Computed values

## entrance-channel complex for gas-phase formation of W(SiBrF₂)Br₄ from WBr₅ and SiF₂ by insertion, doublet
ωB97X-D3(BJ) results
interatomic distance R(W-Br) for the bond cleaved during the reaction: 2.58 angstrom
Mayer bond order of the W–Br bond broken in the reaction: 0.69
W-Si bond distance (bond that forms during the reaction): 3.35 angstrom
Mayer bond order (MBO) of the W–Si bond created during the reaction: 0.03
Si-Br bond distance (bond that forms during the reaction): 2.65 angstrom
Mayer bond order (MBO) of the Si–Br bond created during the reaction: 0.49

## protonolysis reaction WBr₅(g) + N₂H₄(g) → W(NH₂NH)Br₄(g) + HBr(g)
ωB97X-D3(BJ) results
R_W–Br (reacting bond in reactant 1): 2.39 angstrom
MBO(W–Br) for the reacting bond in the first reactant: 1.20
q(W) (Hirshfeld, reactant 1): 0.39 e
internuclear distance of the reacting H–N bond in the second reactant: 1.02 angstrom
Mayer bond index for the H-N bond that reacts in the second reactant: 0.99